Formula	Symmetry	Method	Result
BaFeNpO5	C2/c, monoclinic	r²SCAN+U shifted to the HSE06 gap	calculated onset above band gap 0.70 eV; onset of direct absorption at 10 per μm 3.36 eV; direct absorption at 589 nm 0.00 per μm; efficiency of an ideal solar cell 0.5 μm thick by direct absorption 11.6 %
Ba2Au6Sn3	P-62m, hexagonal	r2SCAN	width of hyperbolic range 0.00 eV; mean interband ε2 from 800 to 2500 nm 30
SrMgNi(PO4)2	P-1, triclinic	r²SCAN+U	shear modulus 44.7 GPa; Young's modulus 114 GPa; Poisson ratio 0.27; density 3.94 g/cm³; hydrostatic bulk modulus 72.8 GPa; universal anisotropy index 1.5
LaTiO2N	Imma, orthorhombic	r²SCAN shifted to the HSE06 gap	calculated onset above band gap 0.11 eV; onset of direct absorption at 10 per μm 2.35 eV; direct absorption at 589 nm 0.13 per μm; efficiency of an ideal solar cell 0.5 μm thick by direct absorption 18.6 %